First-principles data

PtAgBi2 (P-3m1) by PBEsol => Debye temperature (elastic) 162.4 K
Mg2CuInS4 (I-42m) by PBEsol => Debye temperature (elastic) 300.1 K
BaCaZn (C2/m) by PBEsol => Debye temperature (elastic) 135.1 K
Cs2CuAuCl6 (I4/mmm) by PBEsol => Debye temperature (elastic) 157.8 K
SrPdInGa3 (Cmcm) by r2SCAN => Debye temperature (elastic) 260.9 K
AgTeI (C2/m) by PBEsol => Debye temperature (elastic) 146.3 K
AlSnO3 (P-31m) by PBEsol => Debye temperature (elastic) 437.5 K
Hg8N4I3Cl (P-3m1) by PET-OMat-S (machine-learned potential) => Debye temperature (elastic) 159.1 K
Zn2PbSnTe4 (P2/m) by PET-OMAD-S (machine-learned potential) => Debye temperature (elastic) 174.4 K
MoCoSi (F-43m) by PBEsol => Debye temperature (elastic) 486.4 K
SrGe2O5 (P-1) by MACE-MPA-0 (machine-learned potential) => Debye temperature (elastic) 400.3 K
Zr3CrO (Cmcm) by PET-OMat-S (machine-learned potential) => Debye temperature (elastic) 360.2 K